Computed values

ordered Hf$_{0.5}$Zr$_{0.5}$O$_2$ [Pc], -1% [100] uniaxial strain
functional: r2SCAN
volume per atom: 11.6 Å3/atom

Al$_3$In$_3$As$_2$Sb$_4$ [Cm], +0.75% [001] uniaxial strain
functional: PBE
longest center-to-vertex distance in the Al coordination polyhedron: 2.791 angstrom
mean lateral strain ε$_{lat}$: -0.200 %

Zn$_5$CdO$_6$ [P3m1], -1% (0001) biaxial strain
functional: PET-OMat-S (machine-learned potential)
volume per atom: 12.9 Å3/atom

NbSc$_2$SrO$_6$ [R32]
functional: r2SCAN
density of states at the Fermi level: 0.523 states/eV per atom